crystal	space group	theory	result
BaAs2P	C2/m	r2SCAN+rVV10	formation energy -0.80 eV per atom
V2MnO5	Cmcm, No. 63	HSE06	theoretical bandgap 3.59 eV